low-density amorphous InGaZnO$_4$ (5.24 g/cm³), O atom (bonded to 2 In and 2 Zn at 1.98 to 2.36 Å), quenched sample no. 3, free of defects; HSE06 on r²SCAN geometries (remark: such values missed their lab check; a learned potential made the glass; the sign means little, as η is near 1); ¹⁷O NMR quadrupolar coupling parameter C_Q: 2.56 MHz